DFT results

crystal	symmetry	method	remark	excess enthalpy over a mechanical mixture of I4/mmm Pb3SSe2 and I4/mmm Pb3STe2 [meV per atom]
orthorhombic Pb3SSeTe	No. 63	TPSS	doubtful: it includes the strain energy of another functional's geometry	15.18